| Crystal | Space group | Functional | Bulk modulus [GPa] |
|---|---|---|---|
| Sc3Mg8 | R-3m | r2SCAN+rVV10 | 46 |